Calculated properties

monoclinic HfO2 (P21/c), N on O's site next to N on O's site, charge +2, spin 1, on the O site with 3 Hf at a mean 2.08 Å and the O site with 3 Hf at a mean 2.08 Å, about C1 symmetry, nucleus: O with 4 Hf at 2.12 to 2.33 Å, 2.85 Å from the atom with the most spin by HSE06 -> principal ¹⁷O hyperfine value (smallest in size) -0.52 MHz, principal ¹⁷O hyperfine value (middle in size) -0.85 MHz, principal ¹⁷O hyperfine value (largest in size) -4.09 MHz, core-polarization part of the isotropic ¹⁷O hyperfine coupling 0.77 MHz
monoclinic zirconia, point defect Si_Zr, charge -1, spin 1/2, about C1 symmetry, nucleus: O with 1 Si at 1.69 Å and 2 Zr at 2.15 to 2.16 Å, 1.69 Å from the atom with the most spin by HSE06 -> principal ¹⁷O hyperfine value (smallest in size) -22.6 MHz, principal ¹⁷O hyperfine value (middle in size) -23.3 MHz, principal ¹⁷O hyperfine value (largest in size) -47.1 MHz, core-polarization part of the isotropic ¹⁷O hyperfine coupling 5.88 MHz